DFT results

With Boltzmann equation in PET-MAD, on a structure that the potential relaxed and DFT didn't, we obtain for monoclinic Ga5Sb4P (P21) (temperature: 300) a share of the lattice thermal conductivity that is tunnelling between modes at 300 K by the Boltzmann equation in a learned potential of 1.53 %, a share of the heat-carrying phonons' scattering that is by four-phonon collisions at 300 K by the Boltzmann equation in a learned potential of 8.6 %, a free path beyond which half of the heat is carried at 300 K by the Boltzmann equation in a learned potential of 385.5 nm, a lattice thermal conductivity along a at 300 K by the Boltzmann equation in a learned potential of 14.16 W/(m K), a lattice thermal conductivity along b at 300 K by the Boltzmann equation in a learned potential of 13.29 W/(m K) and a lattice thermal conductivity along c at 300 K by the Boltzmann equation in a learned potential of 14.09 W/(m K).